Simulation summary

Calculations on the band of the rock of CH3 bonded to Si (mixed with the wag of SiH2 bonded to C and Ge; 2 modes per cell) at the reacting site after the step SiH3CH3(g) → SiH2CH3* + H* (at neighbouring atoms of two dimers in one row (bare Ge and bare Ge)) on clean Si(001)-2×1 (2.4 nm² cell) with DFT (PBEsol) (remark: not checked against measurements; the product may have lower forms) yield an out-of-plane IR intensity per cell of 90 km/mol.